Calculated properties

## monoclinic potassium trifluorochromate(II), (0 2 1)-oriented surface, terminated by 2 F over F, from the bulk band edges
r2SCAN+U results
ionization energy: 4.33 eV

## alpha-iron tetraphosphide(0 0 1) slab, terminated by half a plane of P over P, 2 P and Fe, from the bulk band edges
DFT-r2SCAN results
ionization energy: 5.52 eV